Computed values

orthorhombic ordered Sc0.5Al0.5N [No. 26], mercury at the aluminum position (Hg_Al), 1 out of 8 by r2SCAN (remark: doubtful: it includes the strain energy of another functional's geometry) → substitution energy 6.45 eV
rhombohedral BiSn3Te4 [No. 166], neutral interstitial oxygen (O_i), 32-atom supercell by PBEsol → density of states within about 0.4 eV of the Fermi energy 0.348 states/eV per atom
tetragonal Pd14MnTi [No. 123], neutral vacancy on the palladium sublattice (V_Pd) (site 2 of 5), 32-atom supercell by PBEsol → density of states within about 0.4 eV of the Fermi energy 1.106 states/eV per atom, spin polarisation of the electronic states near the Fermi level 0.37 %, M_tot per cell 9.314 Bohr magnetons, largest on-site spin moment 3.832 Bohr magnetons
monoclinic ordered In2S1.5Se1.5 [No. 5], (100) facet, d_slab = 4.9 Å by HSE06 → CBM depth below vacuum 5.06 eV
KCuH2 [C2/m], (110) surface, 8.3 Å film by r2SCAN → ionization potential (IP) 3.33 eV
monoclinic ordered Hf0.5Ti0.5SSe [No. 12] by HSE06+D3 → calculated VBM–CBM gap 0.66 eV
monoclinic AgScBaSe3 [No. 11] by r2SCAN → hole effective mass mh* harmonically averaged over directions 0.526 m_0
La3Ir7Pt2 [C2/m], Ce substituting for La (16-fold site), 1 in 9 by HSE12s → density of states within about 0.4 eV of the Fermi energy 0.551 states/eV per atom
AgScCdAl [Pmmm] by r2SCAN → density of states within about 0.4 eV of the Fermi energy 0.613 states/eV per atom
triclinic CuLi5O4 [No. 2] by SevenNet-0 (machine-learned potential) → lowest optical-branch frequency at the BZ center (negative for an imaginary mode) 144.6 cm-1
Bi2SnHg, (11-20)-oriented slab, ≈9-Å-thick layer, film plane {110} in the underlying cubic frame, outermost Hg exchanged for Cd by PBEsol (remark: doubtful) → density of states within about 0.2 eV of the Fermi energy 0.592 states/eV per atom
Ag5Cu4 [P31m], (10-10) surface, 12.4 Å film by PBEsol → density of states within about 0.2 eV of the Fermi energy 0.281 states/eV per atom
orthorhombic NiLa2S [No. 63], neutral vacancy on the lanthanum sublattice (V_La) (7-fold site), 32-atom supercell by rev-vdW-DF2 → density of states within about 0.4 eV of the Fermi energy 0.683 states/eV per atom
Ba2Ti6O13 [C2/m], Lu substituting for Ti (site 3 of 3), 1 in 12 by vdW-DF-cx → density of states within about 0.4 eV of the Fermi energy 0.300 states/eV per atom
monoclinic ScLuY2O6 [No. 14] by HSE06 → calculated VBM–CBM gap 6.00 eV
Mg2ScBiO6 [R3] by r2SCAN+D3(BJ)-ATM → calculated widest DOS gap near the Fermi level EF 2.609 eV, calculated E_LUMO − E_HOMO 2.609 eV
tetragonal Cu3NiPt2 [No. 141] by MACE-MPA-0 (machine-learned potential) → cell volume per atom 13.1 Å3/atom
thortveitite-type In2Ge2O7, chromium at the indium position (Cr_In), 1 out of 6 by B3LYP → calculated widest DOS gap near the Fermi level EF 3.431 eV, calculated E_LUMO − E_HOMO 3.431 eV, M_tot per cell 3 Bohr magnetons, largest on-site spin moment 2.613 Bohr magnetons; vs lab value: undoped In2Ge2O7 (C2/m): band gap = 4.43 eV
Nb5Te4 [I4/m], Lu substituting for Nb (7-fold site), 1 in 15 by r2SCAN (remark: doubtful: the cells may differ in a second way, such as a distortion that only some of them made, so their differences needn't come from the stated change) → lattice parameter c 4.108 Å, mean dopant-site bond length (CN = 7) 3.022 Å, volume change per atom 9.575 %
tetragonal MnBa2O4 [No. 139], lead at the barium position (Pb_Ba), 1 out of 10 by PBEsol (remark: not the ground state) → substitution energy 3.73 eV
monoclinic Nb2Lu5LaO14 [No. 12] by SevenNet-0 (machine-learned potential) → Debye characteristic temperature from elastic data 411.8 K
GeBi2Te4 [R-3m], Mo substituting for Bi, 1 in 8 by HSE06 → calculated widest DOS gap near the Fermi level EF 0.870 eV, calculated E_LUMO − E_HOMO 0.870 eV, M_tot per cell 3 Bohr magnetons, largest on-site spin moment 2.506 Bohr magnetons; vs lab value: undoped GeBi2Te4 (R-3m): band gap = 0.18 eV
BeHg5Te6 [Cm] by PBEsol (remark: without LO-TO splitting) → highest phonon wavenumber at q = 0 (without LO–TO splitting) 401 cm-1
V2Nb4C3, (10-10)-oriented slab, approximately 9 Å in thickness, {11-20}-oriented in the parent hexagonal frame, tungsten in place of the outermost niobium by HSE06 → net magnetization 0.20 μ_B/atom
tetragonal PtRh3 [No. 139], (100) facet, d_slab = 9.5 Å by PBEsol → density of states within about 0.2 eV of the Fermi energy 1.746 states/eV per atom
Mg2Ta2Ir3 [R-3m], Ag substituting for Ir (11-fold site), 1 in 12 by HSE06 → substitution energy 2.91 eV
monoclinic Nb3TaTiC4 [No. 8] by PET-OMat-S (machine-learned potential) → enthalpy of formation -0.66 eV/atom
LaAuO3 [P21/m], (100) surface, 7.6 Å film by r2SCAN → ionization potential (IP) 4.38 eV
tetragonal NiRhYB2C [No. 119], (100) facet, d_slab = 5.4 Å by TM (remark: doubtful: it includes the strain energy of another functional's geometry) → surface energy σ 2.60 J/m²
tetragonal ordered CdS0.2Se0.8 [No. 82], neutral interstitial selenium (Se_i), 30-atom host supercell, chemical potentials taken from the elemental phases by r2SCAN+D3(BJ)-ATM (remark: doubtful: it includes the strain energy of another functional's geometry) → defect formation enthalpy ΔHf 1.49 eV
monoclinic AlIn6Sb7 [No. 8], germanium at the indium position (Ge_In) (site 4 of 6), 1 out of 18 by HSE06 (remark: doubtful: it includes the strain energy of another functional's geometry) → substitution energy 1.34 eV
rhombohedral ordered GeHf0.5Ti0.5O3 [No. 160] by MACE-MPA-0 (machine-learned potential) → enthalpy of formation -2.50 eV/atom